Q: What does r2SCAN+D3(BJ) give for SbO2At (Cmcm) (+2% biaxial strain in the (001) plane) (remark: without LO-TO splitting)?
A: The highest Γ-point phonon frequency is 702 1/cm.

Q: What does r2SCAN meta-GGA give for Heusler MnPd2Ge (Fm-3m) (remark: without LO-TO splitting)?
A: The highest Γ-point phonon frequency is 202 1/cm.

Task: estimate the GGA-PBEsol result for BaSrCa₂P₂O (I4mm, no. 107) (remark: without LO-TO splitting).
Answer: highest Γ-point phonon frequency 384 1/cm

Q: What does r2SCAN meta-GGA give for K₂AgSb (Cmcm, no. 63) (remark: without LO-TO splitting)?
A: The highest Γ-point phonon frequency is 191 1/cm.

Q: What does HSE06 hybrid DFT give for TaV₂N₃ (P4/mmm, no. 123) (at the lattice parameters of TaNb₂N₃) (remark: doubtful; without LO-TO splitting)?
A: The highest Γ-point phonon frequency is 474 1/cm.

Q: What does PET-MAD-S 1.6 (machine-learned potential) give for Ca3SiO (Imma) (remark: without LO-TO splitting)?
A: The highest Γ-point phonon frequency is 397 1/cm.

Q: What does GGA-PBEsol give for InGa₂B₂As₅ (R3m, no. 160) (under 6 GPa pressure) (remark: without LO-TO splitting)?
A: The highest Γ-point phonon frequency is 643 1/cm.

Q: What does r2SCAN meta-GGA give for Cd₂HgZn₃S₆ (P3m1, no. 156) ((101̄0) biaxial strain, ε∥ = +2%, ε⊥ = 0) (remark: without LO-TO splitting)?
A: The highest Γ-point phonon frequency is 320 1/cm.